a (11$\bar{2}$0)-oriented Cs$_{2}$KI$_{3}$ surface (P$\bar{3}$m1) (10.5 Å thin film) was studied in DFT-HSE06, where its ionisation energy equals 5.9 eV.
Within HSEsol, a (100)-oriented Sc$_{2}$Te$_{3}$ surface (Fddd) (8.1 Å thin film) is found to have a calculated E$_{gap}$ of 1.2 eV.